FrK2H3 (P-3m1), (11-20) surface, 8.3 Å film
functional: HSE06 hybrid DFT
film thickness t from the outermost nuclear positions: 7.024 Å
smallest interatomic separation: 2.677 Å

tetragonal beryllium hydride (I-42d), (110) surface plane, 13.9 Å thick layer
functional: HSE06 hybrid DFT
film thickness t from the outermost nuclear positions: 13.50 Å
smallest interatomic separation: 1.345 Å

rhombohedral CoAg3Al3 (R3m), (11-20) surface plane, 7.1 Å thick layer
functional: r2SCAN meta-GGA
film thickness t from the outermost nuclear positions: 5.921 Å
smallest interatomic separation: 2.212 Å

hexagonal CaZnPH (P63mc), (11-20) surface plane, 9.9 Å thick layer
functional: HSE06 hybrid DFT
film thickness t from the outermost nuclear positions: 8.249 Å
smallest interatomic separation: 1.654 Å